PET-MAD-S 1.6 (machine-learned potential) run on ZrWC [P3m1] finished: K_0 = 209 GPa
PBE run on In4CuAg [I422] finished: K_0 = 57 GPa
PBEsol run on K2O6BrCl [R3m] finished: K_0 = 17 GPa
PBE run on Tl [Im-3m] finished: K_0 = 26 GPa; vs experiment: Tl (hcp, P63/mmc): bulk modulus 35.9 GPa
PET-OMAD-S (machine-learned potential) run on RuPd [P4/mmm] finished: K_0 = 262 GPa
PET-OMat-S (machine-learned potential) run on Co2InSb [P21] finished: K_0 = 112 GPa
SevenNet-l3i5 (machine-learned potential) run on Ga7Al5C3 [P1] finished: K_0 = 54 GPa
PBE run on GaIn3P4 [P-43m] finished: K_0 = 63 GPa
PBEsol run on Zn2SeTe [P3m1] finished: K_0 = 56 GPa
PET-MAD-S 1.6 (machine-learned potential) run on Sn2Pb3CdS6 [Pm] finished: K_0 = 43 GPa
PBEsol run on HgCd2SeTe2 [P3m1] finished: K_0 = 45 GPa
Stillinger-Weber (force field) run on Zn4S3Te [P3m1] finished: K_0 = 107 GPa
PBE run on SnLiNa2 [P63/mmc] finished: K_0 = 18 GPa
Tersoff (force field) run on Si3Ge [P-4m2] finished: K_0 = 92 GPa
PET-OMAD-S (machine-learned potential) run on Ti3TaNb2C6 [P2/m] finished: K_0 = 256 GPa
PET-MAD-S 1.6 (machine-learned potential) run on Nb3TaAs4P4 [Cm] finished: K_0 = 124 GPa
PET-OMAD-S (machine-learned potential) run on In3AsP2 [Cmc21] finished: K_0 = 61 GPa
LDA run on Sn2Pb2SeS3 [P4/mmm] finished: K_0 = 65 GPa
PET-MAD-S 1.6 (machine-learned potential) run on PtIrGe2 [Pmc21] finished: K_0 = 143 GPa
MACE-MPA-0 (machine-learned potential) run on Sc2LuN3 [P-3m1] finished: K_0 = 196 GPa
PBEsol run on Al6Cu2NiCo [P3m1] finished: K_0 = 132 GPa
PBE run on AlCuNi [I4mm] finished: K_0 = 148 GPa
SevenNet-l3i5+D3(BJ) (machine-learned potential) run on Zr2N2ClBr [R3m] finished: K_0 = 55 GPa
PET-MAD-S 1.6 (machine-learned potential) run on Cs2CdHgF6 [Fm-3m] finished: K_0 = 59 GPa